Computed values

Within DFT-HSE06, a neutral V$_{Si}$ center (next to 3 Mo, 5 Si, 1 Ta and 1 W) in orthorhombic Ta$_2$W$_2$MoSi$_{10}$ [Fmm2, orthorhombic] (45-site supercell, all Δμ = 0 relative to the elemental phases) (remark: doubtful: it includes the strain energy of another functional's geometry) is found to have an E$_f$ of 3.05 eV.
Within r²SCAN+D3(BJ)-ATM, a neutral V$_{Al}$ center in rhombohedral Ti$_2$AlC [R-3m, rhombohedral] (28-site supercell, all Δμ = 0 relative to the elemental phases) is found to have an E$_f$ of 2.45 eV.
Within DFT (LDA), a neutral Zn vacancy (site 2 of 2) in MgZnO2 [Cmmm] (24-atom cell, from the pure elements) (remark: doubtful: it includes the strain energy of another functional's geometry) is found to have an E$_f$ of 4.54 eV.
Within DFT (LDA), a neutral Cu$_{i}$ center in monoclinic CdHg$_2$S$_2$Se [C2, monoclinic] (24-site supercell, all Δμ = 0 relative to the elemental phases) (remark: doubtful: it includes the strain energy of another functional's geometry) is found to have an E$_f$ of 0.84 eV.
Within DFT-HSE06, a neutral Ti vacancy in SrLaTi2O6 [I-42m] (40-atom cell, from the pure elements) (remark: doubtful: it includes the strain energy of another functional's geometry) is found to have an E$_f$ of 2.58 eV.
A neutral Ba$_{i}$ center in cubic barium hexaboride [Pm-3m, cubic] (56-atom supercell, Ba-rich conditions) was studied in DFT-HSE06 (remark: doubtful: it includes the strain energy of another functional's geometry), where its E$_f$ equals 9.83 eV.
A neutral S-on-Pt antisite (next to 4 Se and 2 Te) in Pt4SSe5Te2 [Pm] (24-atom cell, from the pure elements) was studied in rev-vdW-DF2, where its E$_f$ equals 1.66 eV.
Within SevenNet-l3i5 (machine-learned potential), a neutral Ge$_{i}$ center in monoclinic HfTiGe$_2$O$_8$ [Cm, monoclinic] (36-site supercell, all Δμ = 0 relative to the elemental phases) is found to have an E$_f$ of 3.63 eV.
A neutral V$_{P}$ center (site 2 of 3) in tetragonal Sr$_2$AgCu$_3$P$_4$ [P-4m2, tetragonal] (30-site supercell, all Δμ = 0 relative to the elemental phases) was studied in r²SCAN+SOC (remark: doubtful: it includes the strain energy of another functional's geometry), where its E$_f$ equals 0.14 eV.
Within DFT-PBEsol, a neutral B$_{i}$ center in orthorhombic Y$_5$Co$_2$Cu [Fmmm, orthorhombic] (32-site supercell, all Δμ = 0 relative to the elemental phases) (remark: doubtful: it relaxed to a cell whose proportions differ from the given one's by over 8%) is found to have an E$_f$ of 0.23 eV.
Within DFT-r2SCAN, a neutral Se vacancy (site 1 of 2) in Pt2S2SeTe [P3m1] (36-atom cell, from the pure elements) (remark: doubtful: it includes the strain energy of another functional's geometry) is found to have an E$_f$ of 1.76 eV.
A neutral Ti vacancy (14-fold site) in Ti3RuPd4 [P4/mmm] (32-atom cell, from the pure elements) was studied in SOGGA (remark: doubtful: it includes the strain energy of another functional's geometry), where its E$_f$ equals 3.93 eV.
Within DFT-r2SCAN, a neutral Hg-on-Zn antisite (site 2 of 3) in Cd2HgZn3S6 [P3m1] (36-atom cell, from the pure elements) is found to have an E$_f$ of 1.42 eV.
A neutral V$_{Mg}$ center (site 3 of 3) in rhombohedral SrCa$_2$Mg$_9$ [R-3m, rhombohedral] (48-site supercell, all Δμ = 0 relative to the elemental phases) was studied in PET-OMat-S (machine-learned potential), where its E$_f$ equals 0.77 eV.
Within r²SCAN+D4, a neutral V$_{Cd}$ center in monoclinic CsAuCdSe$_2$ [C2/m, monoclinic] (30-site supercell, all Δμ = 0 relative to the elemental phases) (remark: doubtful: it includes the strain energy of another functional's geometry) is found to have an E$_f$ of 3.22 eV.
A neutral Ir$_{Cu}$ center in orthorhombic IrNiCu$_2$Al$_4$ [Cmm2, orthorhombic] (32-site supercell, all Δμ = 0 relative to the elemental phases) was studied in SevenNet-0 (machine-learned potential), where its E$_f$ equals -1.24 eV.
A neutral C$_{i}$ center in tetragonal CoNi$_2$Sb [P4/mmm, tetragonal] (32-site supercell, all Δμ = 0 relative to the elemental phases) was studied in DFT-PBEsol, where its E$_f$ equals 0.34 eV.
A neutral Pt$_{Ir}$ center in trigonal Sr$_6$IrPt [P-31c, trigonal] (32-site supercell, all Δμ = 0 relative to the elemental phases) was studied in MACE-MPA-0 (machine-learned potential), where its E$_f$ equals -1.50 eV.
Within DFT-r2SCAN, a neutral Sc-on-Pd antisite (13-fold site) in ScPd6Sn2 [P-62m] (27-atom cell, from the pure elements) is found to have an E$_f$ of -0.29 eV.
Within HSE06+D3(BJ), a neutral V$_{Pt}$ center (site 5 of 5) in trigonal Pt$_5$SSe$_8$Te [P3m1, trigonal] (45-site supercell, all Δμ = 0 relative to the elemental phases) (remark: doubtful: it includes the strain energy of another functional's geometry) is found to have an E$_f$ of 3.54 eV.
Within DFT-HSE06, a neutral V$_{Zn}$ center (next to 7 Ca, 1 Sr and 6 Zn) in monoclinic SrCa$_5$Zn$_6$ [C2/m, monoclinic] (36-site supercell, all Δμ = 0 relative to the elemental phases) (remark: doubtful: it includes the strain energy of another functional's geometry) is found to have an E$_f$ of 0.67 eV.
A neutral V$_{S}$ center (site 3 of 5) in trigonal Hf$_4$TiS$_{10}$ [P-3m1, trigonal] (45-site supercell, all Δμ = 0 relative to the elemental phases) was studied in r²SCAN+D3(BJ), where its E$_f$ equals 4.54 eV.
A neutral V$_{Cr}$ center in trigonal Ti$_2$CrN$_3$ [P-3m1, trigonal] (48-site supercell, all Δμ = 0 relative to the elemental phases) was studied in DFT-PBEsol, where its E$_f$ equals 1.12 eV.
A neutral V$_{Mo}$ center in triclinic Na$_4$MoN$_2$O$_2$ [P-1, triclinic] (36-site supercell, all Δμ = 0 relative to the elemental phases) was studied in DFT-HSE06 (remark: doubtful), where its E$_f$ equals 6.03 eV.
A neutral Te vacancy (site 2 of 2) in Sr4Te3 [R-3m] (28-atom cell, Sr-rich) was studied in DFT-PBEsol, where its E$_f$ equals 0.56 eV.
A neutral V$_{W}$ center (site 1 of 2) in trigonal W$_2$Mo$_3$AlN$_6$ [P3m1, trigonal] (48-site supercell, all Δμ = 0 relative to the elemental phases) was studied in DFT-HSE06 (remark: doubtful: it includes the strain energy of another functional's geometry), where its E$_f$ equals 0.07 eV.
Within DFT-PBEsol, a neutral Cl$_{i}$ center in monoclinic rubidium copper trichloride [C2/c, monoclinic] (40-site supercell, all Δμ = 0 relative to the elemental phases) (remark: doubtful) is found to have an E$_f$ of 0.63 eV.
A neutral As interstitial in Bi4As3 [R-3m] (28-atom cell, Bi-rich) was studied in DFT-HSE06 (remark: doubtful: it includes the strain energy of another functional's geometry), where its E$_f$ equals 0.28 eV.
A neutral Hf$_{Fe}$ center in tetragonal HfFe$_4$Ge$_2$ [P4$_2$/mnm, tetragonal] (28-site supercell, all Δμ = 0 relative to the elemental phases) was studied in DFT-r2SCAN, where its E$_f$ equals 0.24 eV.
A neutral Sr$_{i}$ center in monoclinic SrAlNbO$_5$ [C2/c, monoclinic] (32-site supercell, all Δμ = 0 relative to the elemental phases) was studied in DFT-PBEsol, where its E$_f$ equals 0.95 eV.
A neutral I vacancy in K2TeBr4I2 [C2/m] (36-atom cell, from the pure elements) was studied in SOGGA (remark: doubtful: it includes the strain energy of another functional's geometry), where its E$_f$ equals 1.36 eV.
A neutral Ga$_{Zr}$ center in tetragonal Zr$_4$CuGa [I422, tetragonal] (24-site supercell, all Δμ = 0 relative to the elemental phases) was studied in DFT-PBEsol, where its E$_f$ equals 0.16 eV.